DFT results

ScAlO3(100)/trigonal SiO2(10-11), fit 2; r²SCAN+rVV10; shortest interatomic distance across the interface 1.61 angstrom